Simulation summary

DFT-PBE run on MnNiAs2 in P-3m1 finished: V/N = 15.0 Å^3/atom
r2SCAN+D4 run on YSI in Pmmn finished: V/N = 34.8 Å^3/atom
DFT-r2SCAN run on NaLuHg2O4 in C2/m finished: V/N = 15.6 Å^3/atom
DFT-r2SCAN run on Li17Sr6Si7 in Fm-3m finished: V/N = 21.3 Å^3/atom
DFT-r2SCAN run on BaIn6Ge2 in P4/mmm finished: V/N = 26.9 Å^3/atom
DFT-r2SCAN run on InSbTe2 in I41/amd finished: V/N = 31.4 Å^3/atom
DFT-PBEsol run on LaPdH4 in Cmcm finished: V/N = 10.3 Å^3/atom
DFT-r2SCAN run on MgZnSiP3 in Cc finished: V/N = 20.6 Å^3/atom